First-principles data

- Ta4Pd3Te16 [C2/m], r²SCAN geometry, b < c < a setting: r2SCAN + Boltzmann transport with a constant mean free path (remark: not checked against measurements; without dispersion, so weakly bound layers or chains may lie too far apart) transverse orbital magnetoresistance Δρ/ρ (averaged over three axes, with field times mean free path at 100 T nm) 2.5 %, transverse orbital magnetoresistance Δρ/ρ (averaged over three axes, with field times mean free path at 1000 T nm) 64 %, longitudinal orbital magnetoresistance Δρ/ρ (averaged over three axes, with field times mean free path at 100 T nm) 1.8 %, longitudinal orbital magnetoresistance Δρ/ρ (averaged over three axes, with field times mean free path at 1000 T nm) 43 %